DFT results

Formula	Space group	Case	Functional	Remark	Result
monoclinic HfO2	P21/c	interstitial H next to interstitial O, charge 0, spin 1/2, about C1 symmetry, nucleus: O with 1 O at 2.02 Å, 3 Hf at 2.18 to 2.19 Å and 1 H at 2.28 Å, with the most spin	HSE06	this charge is never the stable one	principal ¹⁷O hyperfine value (smallest in size) 63.6 MHz; principal ¹⁷O hyperfine value (middle in size) 64.0 MHz; principal ¹⁷O hyperfine value (largest in size) -271 MHz; core-polarization part of the isotropic ¹⁷O hyperfine coupling 96.6 MHz
a-InGaZnO$_4$ model prepared by cooling at 270 K/ps	-	Ga atom (bonded to 4 O; 3.48 Å from the defect) at interstitial H (charge +1; as a hydroxyl; nearest metals Ga at 2.3 Å, Zn at 2.5 Å, Zn at 2.7 Å, In at 2.8 Å and In at 3.5 Å)	LAK on r2SCAN geometries	such values missed their lab check; a learned potential made the glass; includes a lasting rearrangement of the glass	quadrupole coupling C_Q of ⁷¹Ga -16.1 MHz